half-Heusler MgAuSn [F$\bar{4}$3m], neutral missing Mg atom (v$_{\mathrm{Mg}}$), supercell of 24 atoms
functional: r2SCAN+rVV10
remark: doubtful
density of states within about 0.4 eV of the Fermi energy: 0.361 states/eV per atom

FeCo$_{3}$Ni$_{3}$Ge [P4mm], Mn substitutional on Fe (Mn$_{\mathrm{Fe}}$), sublattice concentration 1/4
functional: r²SCAN
density of states within about 0.4 eV of the Fermi energy: 0.699 states/eV per atom
degree of spin polarisation around E$_{F}$: -50.14 %
total spin magnetic moment of the cell: 36.59 μB
largest local spin magnetic moment μ$_{spin}$: 3.228 μB